Computed values

## W native oxide, modeled as a-WO3 with 4.1 OH/nm², reaction [C4H10O3P]* + Ru(tmm)(CO)3 → [C4H10O3P]Ru(tmm)(CO)2* + CO (Ru(tmm)(CO)3 = tricarbonyl(trimethylenemethane)ruthenium) at a full inhibitor layer of butylphosphonic acid (bound by BuPO3H2 + OH* → PC4H10O3* + H2O; 1.4 per nm²), 1.46 nm² periodic slab model
HSE06-D3(BJ)//r²SCAN+rVV10 results
remark: not checked against measurements; a structure isn't fully relaxed; its electronic state is in doubt; may be too low, as electrons probably enter the slab's coarsely sampled conduction band; one patch of a glass that a learned potential made
reaction energy from the separated reactants to the separated products: 1.30 eV

## reaction Rh(hfac)* + H* → Rh* + Hhfac* on Rh(211), Hhfac: hexafluoroacetylacetone (enol), hfac: hexafluoroacetylacetonate
RPBE//rev-vdW-DF2 results
remark: this method puts whole depositions too far uphill
ΔEr (each adsorbed species calculated separately): 0.21 eV

## α-cristobalite SiO2(101) with 4.9 OCH3 per nm², reaction aniline → C6H6N(CH3)* + H* (in which the surface's O-C bond parts, with what it took from the surface in brackets), 1.63 nm² cell
ωB97M-V//r²SCAN+rVV10 results
remark: not checked against measurements; a product has no bond to the surface, and might desorb
ΔEr for forming the adsorbed products from the non-interacting reactants: -1.08 eV

## surface reaction BH2N(C(CH3)(NCH3))(CH3)(ads) → Me-amd(ads) + BH2(ads) on Ru(10-15), Me-amd: N,N'-dimethylacetamidinate
r²SCAN+rVV10//rev-vdW-DF2 results
remark: not checked against measurements
ΔEr (each adsorbed species calculated separately): -0.37 eV

## the reaction SiI2* → SiI* + I* on Si-terminated IrSi(011) (axes b < a < c)
r²SCAN+rVV10//rev-vdW-DF2 results
remark: not checked against measurements; an adsorbate has partly split
ΔEr (each adsorbed species calculated separately): 0.06 eV

## biaxially strained (+1.5%) clean Si(001)-(2×1), reaction Ge2H6(g) → GeH3* + GeH3* (dissociative adsorption; the two halves go to facing atoms of two dimer rows) at whichever two nearby dimer atoms give the lowest path (bare Si and bare Si), 2.44 nm² simulation cell
r²SCAN+rVV10 results
remark: not checked against measurements; the path was followed in a higher electronic state
reaction energy from separated reactants to product: -2.40 eV

## surface reaction CH3CH2CH3(a) → CH3CH2CH2(a) + H(a) on the Si termination of TiSi(210) (unit cell axes b < c < a)
RPBE//rev-vdW-DF2 results
remark: not checked against measurements
ΔEr (each adsorbed species calculated separately): 0.90 eV

## amorphous Al2O3 surface bearing 7.2 OH groups per nm², reaction [C5H7O2]* + Mo(C6H6)2 → [C5H7O2]Mo(C6H6)* + C6H6 at a full inhibitor layer of acetylacetone (enol) (bound by Hacac + OH* → C5H7O2* + H2O; 3.6 per nm²), less one molecule per cell,, 1.11 nm² periodic slab model
r²SCAN+rVV10 results
remark: not checked against measurements; a structure isn't fully relaxed; one patch of a glass that a learned potential made; the slab has a lower form
ΔEr for forming the adsorbed products from the non-interacting reactants: 0.47 eV
reaction energy from the separated reactants to the separated products: 0.78 eV

## reaction Al(CH3)(Cp)* → Al(CH3)* + (Cp)* on Al-terminated γ-TiAl(110)
optB88-vdW//rev-vdW-DF2 results
remark: this method puts whole depositions too far uphill
ΔEr (each adsorbed species calculated separately): -0.25 eV

## clean copper (111) surface, reaction [C2H5O]* + Hf(NEtMe)4 → NEtMe* + [C2H5O]Hf(NEtMe)3 (Hf(NEtMe)4 = tetrakis(ethylmethylamido)hafnium) at a full inhibitor layer of ethanol (bound by EtOH → C2H5O* + ½ H2; 4.7 per nm²), 1.48 nm² periodic slab model
r²SCAN+rVV10 results
remark: not checked against measurements; a surface atom is drawn up, over an unknown barrier
ΔEr for forming the adsorbed products from the non-interacting reactants: 0.23 eV
reaction energy from the separated reactants to the separated products: 1.04 eV

## amorphous Si3N4 with surface densities of 4.3 NH2 and 4.3 NH per nm², reaction W(CO)6 → WC6O6* (in which the surface's Si-N bond parts), 1.16 nm² periodic slab model
ωB97M-V//r²SCAN+rVV10 results
remark: not checked against measurements; its edge-sharing tetrahedra may be unusually reactive; one patch of a glass that a learned potential made; the slab has a lower form
ΔEr for forming the adsorbed products from the non-interacting reactants: -0.91 eV

## cyclo[C(CH2CH3)(SiI2)CHCHCHCH](a) → cyclo[C(CH2CH3)(SiI)CHCHCHCH](a) + I(a) step on a NiSi2(111) slab with Si termination
rev-vdW-DF2 results
remark: not checked against measurements
ΔEr (each adsorbed species calculated separately): -0.57 eV

## decomposition of surface-bound IrCl(CO)3 to surface-bound Ir(CO)3 and chlorine adatom on Ir(111)
r²SCAN+rVV10//rev-vdW-DF2 results
remark: this method puts whole depositions too far uphill
ΔEr (each adsorbed species calculated separately): -0.14 eV

## the reaction Ta(N(CH3)2)4N* + H* → Ta(N(CH3)2)3N* + HN(CH3)2* on N-terminated ε-TaN(10-11)
RPBE//rev-vdW-DF2 results
remark: this method puts whole depositions too far uphill
ΔEr (each adsorbed species calculated separately): -1.62 eV

## decomposition of surface-bound Mo(C2H5)F4 to surface-bound Mo(C2H4)F4 and hydrogen adatom on Mo(110)
RPBE//rev-vdW-DF2 results
remark: this method puts whole depositions too far uphill
ΔEr (each adsorbed species calculated separately): -0.66 eV

## the reaction CNH2* → CNH* + H* on Ni-terminated δ-Ni2Si(100) (axes b < a < c)
RPBE//rev-vdW-DF2 results
remark: not checked against measurements
ΔEr (each adsorbed species calculated separately): -0.29 eV